First-principles data

* monoclinic Ta$_2$NbO$_8$ in C2/m, reaction: anode_Li: the RPA on a reaction (on r²SCAN's orbitals, with some energies from r²SCAN) (remark: from its rivals) RPA average voltage vs. Li down to 0.05 V 1.15 V
* monoclinic ZrS$_3$ in P2$_1$/m: the RPA on a reaction (on r²SCAN's orbitals) RPA average voltage vs. Li down to 0.05 V 1.39 V